First-principles data

crystal, case, functional, remark, ¹⁷O quadrupolar coupling constant C_Q [MHz], quadrupolar asymmetry parameter ηQ
a-InGaZnO₄ (cooling rate 270 K/ps), "O atom (bonded to 1 In, 1 Ga and 1 Zn at 1.80 to 2.07 Å), pristine structure from quench run 7", r2SCAN meta-GGA, such values missed their lab check; a learned potential made the glass, 4.94, 0.23